{"formula": "VCr3C4 (vanadium chromium carbide)", "sg": "Pmmm", "case": "Mn(Cr) (site 1 of 2), 1 of 12 replaced", "xc": "GGA-PBEsol", "remark": "doubtful: the cells may differ in a second way, such as a distortion that only some of them made, so their differences needn't come from the stated change", "average DOS within approximately ±0.4 eV of the Fermi level [states/eV per atom]": 0.792, "DOS spin polarization near EF [%]": 25.80, "total magnetization of the cell [μB]": 12.87, "largest atomic spin magnetic moment [μB]": 2.080}
{"formula": "ordered Ga0.25Al0.75N", "sg": "P-43m", "case": "S(N), 1 of 16 replaced", "xc": "GGA-PBE", "remark": "doubtful", "total magnetization of the cell [μB]": 0.000, "largest atomic spin magnetic moment [μB]": 0.000}
{"formula": "antifluorite K2O", "case": "(110) face, d_slab = 11.2 Å", "xc": "HSE", "VBM depth below vacuum [eV]": 3.24}
{"formula": "face-centered cubic Pd", "case": "(001) face, d_slab = 9.8 Å", "xc": "r2SCAN+SOC", "vacuum work function [eV]": 5.07, "measured": "Pd (fcc, Fm-3m): work function 4.97 eV (photoelectric)"}
{"formula": "TiVO4 (titanium vanadium oxide)", "sg": "Cmmm", "case": "(010) face, d_slab = 6.6 Å", "xc": "r²SCAN", "largest atomic spin magnetic moment [μB]": 1.085}
{"formula": "B2 NiMn", "case": "(110) face, d_slab = 12.2 Å", "xc": "revPBE", "remark": "doubtful: it includes the strain energy of another functional's geometry", "surface energy σ [J/m^2]": 1.79}
{"formula": "AuGaTe2", "sg": "R3m", "case": "(11-20) surface, 4.5 Å film", "xc": "GGA-PBE", "theoretical lowest direct band-gap energy E_dir [eV]": 1.549}
{"formula": "Mg2SnS3 (magnesium tin sulfide)", "sg": "P-3m1", "case": "(10-10) face, d_slab = 16.4 Å", "xc": "r2SCAN+D3(BJ)", "conduction band minimum below the vacuum level [eV]": 2.89}
{"formula": "rock-salt YS", "sg": "Fm-3m", "case": "(001) face, d_slab = 16.4 Å", "xc": "GGA-PBEsol", "vacuum work function [eV]": 2.45}
{"formula": "Mn2CoNiP2 (manganese cobalt nickel phosphide)", "sg": "Pmn21", "xc": "GGA-PBEsol", "unit-cell parameter a [Å]": 3.413, "b lattice parameter [Å]": 5.774, "c lattice constant [Å]": 6.622, "mass density [g/cm3]": 7.365, "nearest-neighbor distance averaged over all atoms [Å]": 2.219, "minimum atomic pair distance r_min [Å]": 2.155}
{"formula": "WSeS", "sg": "C2/m", "case": "As(S) (site 1 of 2), 1 of 8 replaced", "xc": "PBE+D3(BJ)", "ΔE_sub [eV]": 2.16}
{"formula": "orthorhombic TiNiSi", "sg": "Pnma", "case": "(100) face, d_slab = 12.3 Å", "xc": "GGA-PBE", "average DOS within approximately ±0.2 eV of the Fermi level [states/eV per atom]": 0.611}
{"formula": "ordered WS1.5Se0.5", "case": "Se(S)[0] (site 3 of 3) in a sheet, periodic cell with 36 atoms", "xc": "revPBE", "remark": "doubtful", "conduction band minimum below the vacuum level [eV]": 3.27}
{"formula": "Hf5N5O2", "sg": "C2/m", "xc": "r²SCAN", "unit-cell parameter a [Å]": 10.35, "b lattice parameter [Å]": 3.051, "c lattice constant [Å]": 9.062}
{"formula": "HfTaS2Te2", "sg": "P2/m", "case": "sheet, 2L", "xc": "GGA-PBE", "average DOS within approximately ±0.2 eV of the Fermi level [states/eV per atom]": 0.512}
{"formula": "ScAl3N4", "sg": "P3m1", "xc": "GGA-PBEsol", "volume per atom [Å³ per atom]": 11.4}
{"formula": "Sc4AlGa3O12", "sg": "R3", "xc": "GGA-PBE", "remark": "doubtful", "hole effective mass mh* harmonically averaged over directions [m₀]": 1.520}
{"formula": "HfTaSe3Te", "sg": "Pm", "xc": "r2SCAN+D3(BJ)", "average DOS within approximately ±0.4 eV of the Fermi level [states/eV per atom]": 0.398}
{"formula": "B3 AlSb", "case": "(110) face, d_slab = 10.9 Å", "xc": "LAK", "conduction band minimum below the vacuum level [eV]": 3.91, "measured": "electron affinity 3.65 eV (single crystal, (110) face, photoelectric threshold minus gap)"}
{"formula": "GeSi2", "sg": "P1", "case": "Ga substituting for Si (site 4 of 8), 1 in 16", "xc": "r²SCAN", "ΔE_sub [eV]": 0.43}
{"formula": "Li2NbBiO6 (lithium niobium bismuth oxide)", "sg": "R-3", "xc": "SevenNet-l3i5 (machine-learned potential)", "stiffness matrix element C44 [GPa]": 72.90, "Voigt-Reuss-Hill Poisson ratio ν_VRH": 0.273, "polycrystalline longitudinal sound velocity [km/s]": 5.958, "polycrystalline shear wave velocity [km/s]": 3.329, "Debye temperature from elastic wave velocities [K]": 485.5}
{"formula": "Sn2CSi", "sg": "P3m1", "case": "(11-20) face, d_slab = 3.9 Å", "xc": "SevenNet-l3i5 (machine-learned potential)", "surface energy σ [J/m^2]": 0.64}
{"formula": "WMoC (tungsten molybdenum carbide)", "sg": "P21/c", "xc": "r2SCAN+rVV10", "remark": "doubtful: it includes the strain energy of another functional's geometry", "E_f [eV/atom]": -0.10}
{"formula": "La4Ti3O12 (lanthanum titanium oxide)", "sg": "R-3", "case": "Zr(La) (6-fold site), 1 of 8 replaced", "xc": "r²SCAN", "total magnetization of the cell [μB]": 1, "largest atomic spin magnetic moment [μB]": 0.292}